* Ca$_2$PtAs$_2$, film, in (001) orientation,, ~10 Å thick, indexed on the ordered crystal's axes: DFT-HSE06 electronic density of states near the Fermi level (within about 0.2 eV) 0.419 states/eV per atom
* Sc$_2$SnO$_2$ (space group I4/mmm, no. 139), (100) slab, 5.3 Å thick: DFT-r2SCAN electronic density of states near the Fermi level (within about 0.2 eV) 0.399 states/eV per atom
* TiRh$_4$Al$_5$ (space group P4/mmm, no. 123): HISS electronic density of states near the Fermi level (within about 0.2 eV) 0.225 states/eV per atom
* BaSr (space group P-3m1), (10-10) surface, 14.7 Å film: DFT-PBEsol electronic density of states near the Fermi level (within about 0.2 eV) 1.769 states/eV per atom